Computed values

With rVV10, we obtain for rhombohedral Sn4As3 in R-3m a formation energy of -0.1 eV/atom.

With r2SCAN+rVV10, corrected for spin-orbit coupling, we obtain for monoclinic Ag2MoI4O14 in C2/c a formation energy of -0.7 eV/atom.

With SCAN, we obtain for α-phosphorus sesquisulfide in Pnma a formation energy of -0.2 eV/atom. As measured, it has a formation enthalpy of -155 kJ/mol (298 K, relative to red phosphorus).

With PBE+U, we obtain for orthorhombic LuFeO3 a formation energy of -2.7 eV/atom.